{"formula": "HfTiN2O", "sg": "I4mm, #107", "xc": "optB88-vdW+U", "remark": "doubtful", "hole conductivity effective mass (directional harmonic mean) [m_e]": 0.578}